## HI on a (2×2)-O overlayer at hcp hollows on Ru(0001), θ_O = 1/4 ML, molecularly adsorbed at 0.99 per nm²
RPBE results
remark: at best metastable, as a reacted form is lower in r2SCAN+rVV10
length of the shortest adsorbate-to-surface I-Ru bond: 2.81 angstrom